{"formula": "Nb₄N₃", "sg": "I4/mmm", "case": "diffusion of interstitial Sn", "xc": "optB86b-vdW on r2SCAN geometries", "remark": "not checked against measurements", "in-plane migration barrier, (001) plane [eV]": 2.98, "upper bound on the migration barrier for three-dimensional diffusion [eV]": 3.92, "solution energy at the highest saddle point, relative to bulk Sn [eV]": 10.14}
{"formula": "cleavage of the Si-O bond at Si(CH₃)₂-O by the HF₂⁻ anion in water, low-κ organosilicate ring model Si(CH₃)₂O(SiH₂O)₂", "case": "3 extra explicit H2O, [etchant] = 1 M, associative pathway", "xc": "PBE0-D3(BJ)/SMD//B3LYP-D4", "remark": "this method missed its lab check", "Gibbs energy of activation at 25 °C taken as the largest increase from the reactants or any preceding minimum [kJ mol⁻¹]": 95.2, "per-bond log10 TST rate (rate in s⁻¹) for 1 M etchant at T = 25 °C": -3.9}
{"formula": "indium gallium oxide (amorphous, 1 In per 5 Ga)", "case": "In atom (bonded to 6 O; to 5 O without the defect; 3.19 Å from the defect) at interstitial H (charge -1; as a hydroxyl; nearest metals Ga at 2.4 Å, Ga at 2.7 Å, In at 2.7 Å, Ga at 2.8 Å and In at 3.2 Å)", "xc": "r²SCAN", "remark": "such values missed their lab check, which had only other elements; a learned potential made the glass; it may ionize in a larger cell; metals trap two of the electrons, and in HSE06 such forms are almost never as stable as charge +1", "QCC C_Q for In-115 [MHz]": 256, "electric-field-gradient (EFG) asymmetry η": 0.88}
{"formula": "C dangling bond (backed by three Si, a C adatom over a second-layer C) with added H near the interface of nitrided SiO2 on the polar faces of 4H-SiC", "case": "0.4 Å into the amorphous SiO₂ from interface 1, the Si face, (0001), of 4H-SiC against nitrided SiO₂", "xc": "HISS", "remark": "one site in one model; a lower structure may be missing; the same calculation in HSE06 missed its lab check", "reaction energy ΔE for passivation with H₂ molecules as the atom reservoir (ΔE < 0 if exothermic, E_F at midgap in 4H-SiC) [eV]": -1.34}
{"formula": "CHCHN* → HCN* + CH* on the Ni/Si-terminated NiSi(010) surface (b < a < c)", "xc": "RPBE//rev-vdW-DF2", "remark": "not checked against measurements", "reaction energy with each species adsorbed separately [eV]": 0.15}
{"formula": "reaction Ir(MeCp)(chd)* → Ir(MeCp)* + chd* on Ir(111) precovered with 1.2 (MeCp) per nm²", "case": "1.61 nm² cell, chd: 1,3-cyclohexadiene", "xc": "harmonic transition-state theory on rev-vdW-DF2", "remark": "this method missed its lab check on clean surfaces' barriers; the path may rise further; any barrier to entering the layer is left out; only an estimate, as no saddle converged; may be too fast, as any rise to the separated fragments isn't counted", "log₁₀ of the reaction probability per gas-surface collision at 300 °C, without blocking by the layer": -5.7}
{"formula": "θ-Al₂O₃", "sg": "C2/m", "case": "F–N complex (FO–NO), charge +1, spin 1/2, on the O site with 3 Al at a mean 1.83 Å and the O site with 3 Al at a mean 1.79 Å, about C1 symmetry, nucleus: Al with 3 O at 1.75 to 1.79 Å and 1 N at 1.84 Å, 1.84 Å from the atom with the most spin", "xc": "HSE06", "remark": "the isotropic part lacks core polarization", "smallest-magnitude principal value of the ²⁷Al hyperfine tensor [MHz]": -31.0, "principal ²⁷Al hyperfine coupling of second-largest magnitude [MHz]": -32.6, "²⁷Al principal hyperfine constant A_ii (largest in magnitude) [MHz]": -34.1}
{"formula": "anatase TiO2", "sg": "I41/amd", "case": "Mg on Ti's site next to interstitial H, charge 0, spin 1/2, about Cs symmetry, nucleus: Mg with 6 O at 2.04 to 2.18 Å, part of the defect, 2.18 Å from the atom with the most spin", "xc": "PBEsol on HSE06 geometries", "remark": "this charge is never the stable one; the isotropic part lacks core polarization", "²⁵Mg isotropic hyperfine coupling constant [MHz]": 1.47, "²⁵Mg axial hyperfine parameter b (A∥ = a + 2b) [MHz]": -0.22}